U2Re2C3 (space group C2/m); DFT-r2SCAN; avg. Bader charge (U) 1.59 e; avg. Bader charge (Re) 0.55 e; avg. Bader charge (C) -1.43 e